First-principles data

Crystal	System	Functional	Remark	Decimal log of the ratio of uptake rates on TiN(100) and on SiO2 at 150 °C	Decimal log of the ratio of uptake rates on TiN(100) and on SiO2 at 250 °C	Decimal log of the ratio of uptake rates on TiN(100) and on SiO2 at 350 °C
pristine TiN(100) against an amorphous SiO2 surface carrying 4.1 OH groups per nm²	initial uptake of tetrakis(ethylmethylamido)hafnium with no inhibitor, partial pressure of the precursor: 10 Pa	transition-state theory on optB88-vdW//r2SCAN+rVV10 (no better than guessing on published processes)	r2SCAN+rVV10 missed its lab check on sticking probabilities; first steps on ideal surfaces, not a film's selectivity; one patch of a glass that a learned potential made; the slab has a lower form; this approach missed its lab check on selectivity; uptake on SiO2 may be too high; uptake on TiN(100) may be too high	0.0	0.0	-0.1